Computed values

With DFT (r2SCAN), we obtain for NbZrSb (I4/mmm, tetragonal) (-1% (100) biaxial strain) a lowest optical phonon at the zone centre (negative if imaginary) of 87.04 cm⁻¹. Calculations on MgSrSe2 (R-3m, rhombohedral) with DFT (LDA) yield a lowest optical phonon at the zone centre (negative if imaginary) of 123.2 cm⁻¹.